Compound; Space group; Case; Method; Remark; Result
rhombohedral Bi2Se3; R-3m; Be on Bi's site; r2SCAN+rVV10; -; Q_Bader(Be), q = -1 1.63 e
HfZrO4; #4; Be_Hf, chemically ordered alloy; r2SCAN; -; "Q_Bader(Be), q = 0 1.77 e; Q_Bader(Be), q = -2 1.76 e"
Si2CN4; #41; Be_Si; r2SCAN; this charge state isn't settled; Q_Bader(Be), q = +2 1.75 e